First-principles data

With vdW-DF-cx, we obtain for Ag4SiGeTe6 (space group Cm) (remark: doubtful: it includes the strain energy of another functional's geometry) a mixing energy relative to Ag2GeTe3 and Ag2SiTe3 in the Imm2 structure of -1.484 meV per atom.